Measurements on Co2B (I4/mcm) find a = 5.012, c = 4.22 Å (C16 (CuAl2 type)). With rVV10, we obtain for Co2B (dicobalt boride) (space group I4/mcm) a unit-cell parameter a of 4.968 Å and a unit-cell edge length c of 4.272 Å.